With DFT-r2SCAN, we obtain for KIrZnH6 (space group P312) a calculated band gap of 3.03 eV.

With DFT-HSE06, we obtain for Co2FeF6 (space group P42/mnm) a sizes of the largest moments within atomic spheres (Fe) of 3.47 μB and a sizes of the largest moments within atomic spheres (Co) of 2.64 μB.

With r2SCAN+rVV10, we obtain for monoclinic AsBiLa$_{4}$Te$_{2}$ (space group No. 10) a nearest neighbours (La–As) of 3.08 Å, a nearest neighbours (La–Bi) of 3.22 Å and a nearest neighbours (La–Te) of 3.23 Å.

With DFT-r2SCAN, we obtain for hexagonal Ca$_{2}$Mn$_{12}$P$_{7}$ (space group No. 174) a states at the Fermi level per eV per atom of its element (Ca 3d) of 0.31, a states at the Fermi level per eV per atom of its element (Mn 3d) of 0.64 and a states at the Fermi level per eV per atom of its element (P 3p) of 0.084.

Calculations on trigonal Ag$_{2}$Cl$_{9}$K$_{3}$Sn (space group No. 164) with r2SCAN+rVV10 yield a field gradient Vzz (Ag) of 1.37 ×10²¹ V/m², a field gradient's asymmetry (Ag) of 0.00, a field gradient Vzz (Sn) of -0.16 ×10²¹ V/m² and a field gradient's asymmetry (Sn) of 0.00.

Calculations on Y2CoIr4P3 (space group P-4m2) with DFT-r2SCAN yield an electrons per atom (filled shells, Y 4d) of 2.2, a band centre from the Fermi level (filled shells, Y 4d) of -3.32 eV, an electrons per atom (filled shells, Co 3d) of 7.7, a band centre from the Fermi level (filled shells, Co 3d) of -2.72 eV, an electrons per atom (filled shells, Ir 5d) of 7.9 and a band centre from the Fermi level (filled shells, Ir 5d) of -3.91 eV.

Calculations on monoclinic Br$_{6}$HgRb$_{2}$Tl$_{2}$ (space group No. 12) with r2SCAN+rVV10 shifted to the HSE06 gap yield a refractive index at long wavelengths of 1.97, an electronic permittivity of 3.88, a refractive index at 589 nm of 2.08, a birefringence at long wavelengths of 0.059, a birefringence at 589 nm of 0.110 and a Abbe number of 10.

Calculations on Tm2Ni2Sn (space group P4/mbm) with DFT-r2SCAN yield an energy of formation of -0.63 eV/atom.

With r2SCAN shifted to the HSE06 gap, we obtain for PtSi3P2 (space group P1) a refractive index at long wavelengths of 3.88, an electronic permittivity of 15.1, a refractive index at 589 nm of 5.06, a birefringence at long wavelengths of 0.197, a birefringence at 589 nm of 0.805 and an onset of direct absorption at 1 per μm of 1.75 eV.

With DFT-r2SCAN, we obtain for Am4Pd3Cu (space group Pmm2) a states at Fermi level with spin-orbit coupling of 1.09 per eV per atom.

Calculations on Mg6NiPt5 (space group Cmmm) with DFT-r2SCAN yield a colour CIELAB (L*) of 83, a colour CIELAB (a*) of 0.00, a colour CIELAB (b*) of 2 and a colour CIELAB (C*) of 2.

With DFT-r2SCAN, we obtain for tetragonal IrMoZn$_{2}$ (space group No. 99) a calculated band gap of 0.00 eV.

Calculations on trigonal B$_{2}$GeRh$_{9}$Y$_{3}$ (space group No. 164) with DFT-r2SCAN yield a plasma frequency of 2.61 eV, a rms Fermi velocity of 2.63 ×10⁵ m/s, a resistivity times mean free path of 22.1 ×10⁻¹⁶ Ω m², a lowest plasma frequency of 2.23 eV, a highest plasma frequency of 2.78 eV and a resistivity times mean free path along best axis of 19.8 ×10⁻¹⁶ Ω m².

Calculations on orthorhombic NaNiS$_{3}$U (space group No. 63) with DFT-r2SCAN yield an electrons per atom (filled shells, Ni 3d) of 8.7, a band centre from the Fermi level (filled shells, Ni 3d) of -1.79 eV, an electrons per atom (filled shells, U 6d) of 2.6, an electrons per atom (filled shells, U 5f) of 2.9, a band centre from the Fermi level (filled shells, U 5f) of -0.98 eV and an electrons per atom (filled shells, S 3p) of 4.6.

With DFT-r2SCAN, we obtain for triclinic Nb$_{3}$O$_{14}$PSr$_{4}$ (space group No. 1) a distance to the next valence band of 0.66 eV.

With DFT-r2SCAN, we obtain for Ca2GaRuO6 (space group P21/c) an electron mass (at 17° from the normal to the ab plane) of 1.4 m_e, an electron mass (along b) of 3.0 m_e and an electron mass (at 17° from a) of 3.5 m_e.

Calculations on triclinic Mn$_{5}$O$_{8}$Sn (space group No. 1) with r2SCAN+U shifted to the HSE06 gap yield a calculated onset above band gap of 0.20 eV, an onset of direct absorption at 10 per μm of 1.54 eV, a direct absorption at 589 nm of 11 per μm and an efficiency of an ideal solar cell 0.5 μm thick by direct absorption of 27.8 %.

Calculations on cubic Cu$_{2}$HfIn (space group No. 225) with DFT-r2SCAN yield an absorption of a small sphere in water (400 to 700 nm) of 16 μm²/μm³ and an absorption of a small sphere in water (700 to 1350 nm) of 7.4 μm²/μm³.

With DFT-r2SCAN, we obtain for orthorhombic Al$_{3}$Co$_{2}$Y (space group No. 74) a volume of 15.9 Å³/atom.

Calculations on GaAsO3 (space group R3m) with DFT-r2SCAN yield a hole mass (in the ab plane) of 1.5 m_e and a hole mass (along c) of 3.5 m_e.

Calculations on the 121Sb Mössbauer spectrum of La2Ir4BiSb3 (space group P-4m2) with DFT-r2SCAN yield a mean isomer shift against InSb of 2.20 mm/s.

Calculations on monoclinic C$_{16}$H$_{11}$BrO (space group No. 7) with r2SCAN+rVV10 yield a mean Bader basin volume (C) of 10.3 Å³, a mean Bader basin volume (H) of 6.5 Å³, a mean Bader basin volume (O) of 18.1 Å³ and a mean Bader basin volume (Br) of 36.4 Å³.

Calculations on orthorhombic Bi$_{2}$SbSc$_{3}$ (space group No. 71) with r2SCAN+rVV10 yield a resistivity times mean free path along worst axis of 51.3 ×10⁻¹⁶ Ω m².

With r2SCAN+rVV10, we obtain for monoclinic Ce$_{2}$Na$_{3}$Se$_{6}$Tl (space group No. 12) a sizes of spin moments (with spin-orbit coupling, Ce) of 0.79 μB.

With DFT-r2SCAN, we obtain for cubic Al$_{2}$Tb (space group No. 227) a mean Bader charge (Tb) of 1.22 e and a mean Bader charge (Al) of -0.61 e.

Calculations on rhombohedral O$_{6}$Rb$_{2}$SrTe$_{2}$ (space group No. 166) with r2SCAN shifted to the HSE06 gap yield an onset of direct absorption at 1 per μm of 4.87 eV, a calculated onset above band gap of 0.05 eV, an onset of direct absorption at 10 per μm of 4.93 eV, a direct absorption at 589 nm of 0.00 per μm and an efficiency of an ideal solar cell 0.5 μm thick by direct absorption of 0.0 %.

Calculations on monoclinic NiRhS$_{4}$ (space group No. 14) with DFT-r2SCAN yield an energy of formation of -0.45 eV/atom.

With DFT-r2SCAN, we obtain for rhombohedral CeLi$_{8}$S$_{6}$ (space group No. 148) a hole mass (in the ab plane) of 3.0 m_e and a hole mass (along c) of 3.5 m_e.

Calculations on NaAgPuI6 (space group P312) with r2SCAN+U yield an energy above hull of 68 meV/atom and a density of 5.24 g/cm³.

With DFT-r2SCAN, we obtain for hexagonal AuCuY (space group No. 187) a mean Bader charge (Y) of 1.78 e, a mean Bader charge (Cu) of -0.41 e and a mean Bader charge (Au) of -1.37 e.

Calculations on orthorhombic In$_{2}$ScTi$_{5}$ (space group No. 38) with DFT-r2SCAN yield a field gradient Vzz (Sc) of -0.95 ×10²¹ V/m², a field gradient's asymmetry (Sc) of 0.42, a quadrupole coupling size (Sc) of 5.05 MHz and a highest NQR line (Sc) of 1.06 MHz.

Calculations on SrIrAs2 (space group R-3m) with DFT-r2SCAN yield a permittivity at 633 nm (ε1) of 8.9 and a permittivity at 633 nm (ε2) of 10.